{"formula": "monoclinic HfO2(001) on amorphous SiO2", "case": "Hf atom (bonded to 5 O at 1.96 to 2.40 Å; 1.8 Å from the defect's centre; 1.3 Å into the monoclinic HfO2 from the interface) at an O vacancy (charge -2; 2.5 Å into the monoclinic HfO2 from the interface) in a stack", "xc": "r²SCAN ΔSCF on HSE06 geometries", "remark": "atoms' shifts narrowly missed their lab check; one small model of the interface; the frozen core made Hf's shifts 21% too large in test molecules", "core-level Hf 4f binding-energy shift (relative to the same atom without the defect) [eV]": -2.48}
{"formula": "amorphous HfO2 film with TiN(001) top and bottom electrodes", "case": "Hf atom (bonded to 5 O at 2.02 to 2.21 Å, 1 H at 2.14 Å and 1 N at 2.42 Å; bonded to the added H; 2.5 Å into the amorphous HfO2 from the electrode's outer plane) at interstitial H (1.6 Å into the amorphous HfO2 from the electrode's outer plane) in a stack", "xc": "r²SCAN ΔSCF", "remark": "atoms' shifts narrowly missed their lab check; one small model of the interface; the stack has a lower, rebuilt form; includes a wider rearrangement of the stack; atoms move off their sites; without the defect, a final state screened by an electron from the metal, up to 1 eV under the poorly screened one; a final state screened by an electron from the metal, up to 1 eV under the poorly screened one; the frozen core made Hf's shifts 21% too large in test molecules", "core-level Hf 4f binding-energy shift (relative to the same atom without the defect) [eV]": 0.87}